{"compound": "the reactant complex of the gas-phase ligand exchange MoOF4 + AlCl3 → MoOClF3 + AlCl2F", "system": "singlet", "method": "ωB97M-V//ωB97X-D3(BJ)", "remark": "not checked against measurements", "H_rel (298 K, separated reactants as zero) [kJ mol⁻¹]": -58.3}
{"compound": "the product complex of the gas-phase ligand exchange RuCl2(CO)3 + AlH3 → RuHCl(CO)3 + AlH2Cl", "system": "singlet", "method": "PW6B95-D3(BJ)//ωB97X-D3(BJ)", "remark": "not checked against measurements", "H_rel (298 K, separated reactants as zero) [kJ mol⁻¹]": -355.4}
{"compound": "product complex of the gas-phase protolysis MoCp(CO)2(NO) + N2H4 → Mo(NH2NH)(CO)2(NO) + CpH", "system": "singlet spin state", "method": "ωB97M-V//ωB97X-D3(BJ)", "remark": "not checked against measurements", "H_rel (298 K, separated reactants as zero) [kJ mol⁻¹]": 88.6}
{"compound": "reactant complex of the gas-phase reaction HfCpCl3 + HOSiH2OSiH2OH → Hf(OSiH2OSiH2OH)CpCl2 + HCl", "system": "singlet; path: proton relay through the neighboring OH; second reactant: a molecular model of a pair of neighbouring silanols; surface modeled: silica", "method": "PW6B95-D3(BJ)//ωB97X-D3(BJ)", "remark": "not checked against measurements", "H_rel (298 K, separated reactants as zero) [kJ mol⁻¹]": -98.2}
{"compound": "the reactant complex of the gas-phase silylation ScCl3 + SiH2Cl2 → Sc(SiHCl2)Cl2 + HCl", "system": "singlet", "method": "ωB97M-V//ωB97X-D3(BJ)", "remark": "not checked against measurements", "H_rel (298 K, separated reactants as zero) [kJ mol⁻¹]": -66.2}
{"compound": "ligand-exchange intermediate for ScCl3(g) + AlH3(g) → ScHCl2(g) + AlH2Cl(g)", "system": "total spin 0, having both the existing and the new bonds", "method": "ωB97M-V//ωB97X-D3(BJ)", "remark": "not checked against measurements", "H_rel (298 K, separated reactants as zero) [kJ mol⁻¹]": -145.6}
{"compound": "complex formed between MoO2Cl2 and C6H5OH in the gas phase before they react to yield MoO2(OC6H5)Cl and HCl", "system": "singlet; second reactant: a molecular model of a phenolic hydroxyl; surface modeled: an oxidised carbon mask, or a resist", "method": "r2SCAN-D4//ωB97X-D3(BJ)", "remark": "not checked against measurements", "H_rel (298 K, separated reactants as zero) [kJ mol⁻¹]": -29.3}
{"compound": "association complex formed by RhCl(PF3)2 and BH3 in the gas phase before they exchange ligands to yield RhH(PF3)2 and BH2Cl", "system": "singlet spin state", "method": "PW6B95-D3(BJ)//ωB97X-D3(BJ)", "remark": "not checked against measurements", "H_rel (298 K, separated reactants as zero) [kJ mol⁻¹]": -99.8}
{"compound": "reactant complex of the gas-phase protolysis Rh(CH2CHCHCH2)Cp + HCOOH → Rh(CH2CHCHCH2)(HCOO) + CpH", "system": "singlet spin state", "method": "r2SCAN-D4//ωB97X-D3(BJ)", "remark": "not checked against measurements", "H_rel (298 K, separated reactants as zero) [kJ mol⁻¹]": -36.5}
{"compound": "pre-reactive complex for the protonolysis reaction SiHCl3 + HN(CH3)2 → SiHCl2N(CH3)2 + HCl in the gas phase", "system": "singlet spin state", "method": "ωB97M-V//ωB97X-D3(BJ)", "remark": "not checked against measurements", "H_rel (298 K, separated reactants as zero) [kJ mol⁻¹]": -30.4}
{"compound": "the reactant complex of the gas-phase reaction MoO2Br2 + SiF(OSiH3)3 → MoO(OSi(OSiH3)3)Br2F", "system": "singlet; second reactant: a molecular model of a fluoride; surface modeled: silica", "method": "r2SCAN-D4//ωB97X-D3(BJ)", "remark": "not checked against measurements", "H_rel (298 K, separated reactants as zero) [kJ mol⁻¹]": -22.2}
{"compound": "the reactant complex of the gas-phase reaction HfCp2Cl2 + SiH3NHSiH3 → Hf(N(SiH3)2)CpCl2 + CpH", "system": "singlet; second reactant: a molecular model of an imide bridge; surface modeled: silicon nitride", "method": "ωB97M-V//ωB97X-D3(BJ)", "remark": "not checked against measurements", "H_rel (298 K, separated reactants as zero) [kJ mol⁻¹]": -30.2}
{"compound": "the reactant complex of the gas-phase reaction HfCl4 + Si(OH)(OSiH3)3 → Hf(OSi(OSiH3)3)Cl3 + HCl", "system": "singlet; second reactant: a molecular model of a lone silanol; surface modeled: silica", "method": "PBE0-D3(BJ)//ωB97X-D3(BJ)", "remark": "not checked against measurements", "H_rel (298 K, separated reactants as zero) [kJ mol⁻¹]": -79.3}
{"compound": "reactant complex of the gas-phase protolysis Al(CH3CH(CH3)O)(CH3)2 + HCOOH → Al(HCOO)(CH3)2 + CH3CH(CH3)OH", "system": "singlet spin state", "method": "PW6B95-D3(BJ)//ωB97X-D3(BJ)", "remark": "not checked against measurements", "H_rel (298 K, separated reactants as zero) [kJ mol⁻¹]": -39.8}
{"compound": "the reactant complex of the gas-phase reaction Hf(CH3O)3Cp + Si(OH)(NH2)3 → Hf(OSi(NH2)3)(CH3O)3 + CpH", "system": "singlet; second reactant: a molecular model of a silanol on nitride; surface modeled: silicon nitride", "method": "PBE0-D3(BJ)//ωB97X-D3(BJ)", "remark": "not checked against measurements", "H_rel (298 K, separated reactants as zero) [kJ mol⁻¹]": -59.0}
{"compound": "intermediate of the gas-phase ligand exchange ScCp2Cl + AlH3 → ScHCp2 + AlH2Cl", "system": "total spin 0, having both the existing and the new bonds", "method": "PBE0-D3(BJ)//ωB97X-D3(BJ)", "remark": "not checked against measurements", "H_rel (298 K, separated reactants as zero) [kJ mol⁻¹]": -162.3}